A surface Mo atom (bonded to 10 Mo, and to F of the adsorbate; 0.1 Å above the adsorbate-free surface's top heavy atom; one of 3 alike) beside intact adsorbed SiF4 on Mo(110) (clean surface) (coverage 0.89 × 10¹⁴ cm⁻²) was studied in RPBE ΔSCF on r²SCAN+rVV10 geometries (remark: its lab check passed, but had no case like this; at best metastable, as a reacted form is lower), where its Mo 3d5/2 binding energy (referenced to the Fermi level, calibrated to one measured line) equals 227.89 eV and its ΔE_B(Mo 3d5/2) relative to the substrate line equals 0.00 eV.